At the r²SCAN level, BaSiBi in P1 shows a mean atomic volume of 36.5 Å³ per atom.
According to r²SCAN, MnCoNiSi in F-43m has a mean atomic volume of 11.4 Å³ per atom.
At the r²SCAN level, Pt<sub>3</sub>Zn<sub>5</sub>Sn<sub>2</sub> in I-43m, no. 217 shows a mean atomic volume of 18.1 Å³ per atom.
At the r2SCAN+rVV10 level, B2TeS2 in R-3m shows a mean atomic volume of 17.9 Å³ per atom.
At the r2SCAN+U level, ZnNi3O4 in Cmmm shows a mean atomic volume of 9.3 Å³ per atom.
According to r²SCAN, Ta2CuB2 in C2/m has a mean atomic volume of 11.3 Å³ per atom.
At the r²SCAN level, ordered Zr<sub>0.5</sub>Ti<sub>0.5</sub>O<sub>2</sub> in C2/m, no. 12 shows a mean atomic volume of 13.3 Å³ per atom.
According to r²SCAN, MgMo2N4 in P63/mmc has a mean atomic volume of 9.6 Å³ per atom.